According to r2SCAN+rVV10, trigonal AgPbInCl₆ (P3̄1c) has a normalized first moment of the occupied In 5s projected density of states about the VBM of -7.32 eV, a n(In 5p) per atom summed over filled states of 1.4, a n(Cl 3p) per atom summed over filled states of 5.5 and a normalized first moment of the occupied Cl 3p projected density of states about the VBM of -2.70 eV.